First-principles data

amorphous SiO2 with 4.1 OH per nm², reaction O-H* + TaCl5 → O-TaCl4* + HCl at a full inhibitor layer of (dimethylamino)trimethylsilane (bound by SiMe3(NMe2) + H* → SiC3H9* + C2H7N; 2.8 per nm²), 1.45 nm² cell, gas at 10 Pa by transition-state theory on optB88-vdW//r2SCAN+rVV10 (remark: not checked against measurements; one patch of a glass that a learned potential made; the slab has a lower form; with estimated vibrations) -> log k (base 10, k in s⁻¹) for the surface reaction from the adsorbed state at 400 °C -1.5